First-principles data

According to BLYP, a neutral Fe vacancy in TiFeNiAl (F-43m) (32-atom cell) has a mean density of states in a window of roughly ±0.4 eV centred on EF of 0.644 states/eV per atom, a spin polarization ratio near the Fermi energy of 14.80 %, a cell spin magnetic moment of 4 μ_B and a maximum local spin moment of 0.685 μ_B.